Within HSE06 on r²SCAN geometries, a Zn atom (bonded to 4 O; 3.35 Å from the defect) at an O vacancy holding two H (charge 0; as two H on metals; the missing O was bonded to 2 In and 2 Zn; nearest metals Zn at 1.8 Å, Zn at 2.0 Å, In at 2.2 Å, Ga at 3.4 Å and Ga at 3.5 Å) in non-crystalline InGaZnO₄ formed by cooling at 270 kelvin per picosecond (remark: such values missed their lab check; a learned potential made the glass; includes a lasting rearrangement of the glass) is found to have a quadrupole coupling C_Q of ⁶⁷Zn of 25.3 MHz.